Calculated properties

gaseous ZrCl3(OSiH3)⁻, doublet, anion of: trichloro(siloxo)zirconium
functional: ωB97X-D3(BJ)
Hirshfeld atomic charge of Zr: 0.43 e
q_Hirshfeld per Cl atom: -0.35 e
Hirshfeld charge on the siloxo ligand: -0.38 e
Zr Hirshfeld spin population: 0.84
Hirshfeld spin population per Cl atom: 0.04
Hirshfeld spin population on the siloxo ligand: 0.04

HfZrO4 (space group P-1), interstitial Na, an ordered alloy
functional: r²SCAN with HSE06 band edges + a polaron self-interaction correction
remark: a lower state may be missing
zero-phonon line energy E_ZPL for capture of a hole by the defect with charge 0: 4.90 eV
relaxation energy E_rel (hole capture, initial charge 0): 0.74 eV
avg. phonon energy (h⁺ capture at q = 0): 69 meV
Huang–Rhys factor (lower bound) for hole capture in the 0 charge state: 10.7
classical nonradiative hole-trapping barrier (defect charge 0 before capture): 5.81 eV
spectral width of the emission at room temperature (h⁺ capture, initial q = 0): 0.57 eV

β-silicon nitride, substitutional Ge impurity at the Si site, charge -1, spin 1/2, about Cs symmetry, nucleus: Si with 4 N at 1.70 to 1.75 Å, 3.15 Å from the atom with the most spin
functional: PBEsol on HSE06 geometries
remark: this charge is never the stable one; the isotropic part lacks core polarization
Si-29 contact hyperfine constant: -24.8 MHz
²⁹Si dipolar hyperfine coupling T (A∥ = a_iso + 2T): -0.93 MHz

the gas-phase ligand exchange Ir(C2H4)2Cp + Al(CH3)3 → Ir(C2H4)2(CH3) + Al(CH3)2Cp
functional: PBE0-D3(BJ) on a saddle from the learned potential OrbMol-v2
remark: not checked against measurements; DFT didn't confirm this saddle
E_el(TS) − E_el(separated reactants) for singlet step 1 of 2: 130.0 kJ/mol

amorphous InGaZnO4 of low density (4.75 g/cm³), O atom (bonded to 1 In and 3 Zn; 3.75 Å from the defect) at interstitial H (charge +1; as a hydroxyl; nearest metals Zn at 2.4 Å, Zn at 2.4 Å, Ga at 2.7 Å, In at 2.9 Å and Zn at 3.4 Å)
functional: LAK on r²SCAN geometries
remark: such values missed their lab check; a learned potential made the glass
C_Q(¹⁷O): -2.41 MHz

HCHO(ads) → HCO(ads) + H(ads) on the W(110) surface
functional: r²SCAN+rVV10//rev-vdW-DF2
remark: not checked against measurements
reaction energy relative to isolated adsorbed species, without coadsorbate interactions: -0.68 eV

2×1-reconstructed Si(100) with both atoms of each dimer terminated by one H apiece, reaction BuSH → SBu* + H* (by S-H scission, opening one of the surface's Si-Si bonds; BuSH = butanethiol), 1.18 nm² cell
functional: rev-vdW-DF2//r²SCAN+rVV10
remark: r2SCAN+rVV10 missed its lab check on barriers
surface reaction barrier starting from the adsorbed state: 1.31 eV
ΔE_TS (vs. separated reactants): 0.92 eV

Al7InN8 (space group Cm, no. 8), substitutional W impurity at the Al site, an ordered alloy, on the 4b site with 4 N neighbours at a mean 1.90 Å
functional: r²SCAN
Q_Bader(W), q = +3: 2.55 e
Q_Bader(W), q = +2: 2.27 e
Q_Bader(W), q = +1: 1.93 e